DFT results

[RPBE//r²SCAN+rVV10] otherwise H-covered Si(001)-2×1, reaction Cl* + H* → HCl(g) (recombinative desorption) at the two atoms of one dimer (Si-Cl and Sn-H), 2.36 nm² cell (remark: r2SCAN+rVV10 missed its lab check on barriers): activation energy = 1.78 eV, ΔE‡_rev (adsorbed products) = 0.09 eV, Ea,overall incl. desorption (largest energy increase from any state to a later one) = 1.78 eV